First-principles data

We ran PBEsol on tetragonal VTiB₂ [P4/mmm] (in the TiVC₂ lattice) and found that its resistivity at 300 K is 5.0 μΩ cm.

We ran PBEsol on rhombohedral InBP₂ [R3m] and found that its density is 4.361 g/cm³, its mean distance to the nearest neighbour is 2.118 Å, its lattice constant a is 3.628 Å, its lattice constant c is 18.80 Å and its mean distance from the B site to its 4 nearest neighbours is 2.115 Å.

When rhombohedral Zr₂LuB₆ [R3̄m] is calculated with PET-OMAD-S (machine-learned potential), the shear modulus (Hill average) is 196.5 GPa, the Young's modulus (Hill average) is 458.5 GPa, the highest zone-centre vibration of the computed cell is 756.7 cm⁻¹, the energy of mixing from LuB2 and ZrB2 in the P6/mmm structure is -0.070 meV/atom, the Poisson's ratio (Hill average) is 0.167 and the longitudinal speed of sound in a polycrystal is 8.033 km/s.

When B2NAs [P-4m2] (-1.5% uniaxial strain along [110]) is calculated with r2SCAN, the lattice constant a is 2.973 Å, the lattice constant c is 4.291 Å, the density is 4.839 g/cm³, the mean distance to the nearest neighbour is 1.777 Å, the shortest distance from As to its first shell of neighbours is 1.973 Å and the longest distance from As to its first shell of neighbours is 1.973 Å.